DFT results

| Compound | Functional | Remark | E_a from the adsorbed reactant [eV] |
|---|---|---|---|
| CHOH* -> COH* + H* on RhSi(011) with the MnP structure, Si-terminated, in the b < a < c setting | optB88-vdW//rev-vdW-DF2 | the same calculation in rev-vdW-DF2 missed its lab check | 1.48 |